{"compound": "free-standing (101)-oriented anatase TiO2 film (I41/amd, 6 cation layers thick)", "system": "2×1 cell, bare, doped with 1 Al for Ti and 1 interstitial H per 39 Å² cell, dopants in the outermost cation layer", "method": "r²SCAN+rVV10", "remark": "not checked against measurements", "mean effective coordination number of Al": 4.9, "mean bond length of Al [Å]": 1.858, "mean Bader charge of Al [e]": 2.51, "shortest distance from Al to H [Å]": 2.42, "mean change in the bond vectors far from the dopants [Å]": 0.01}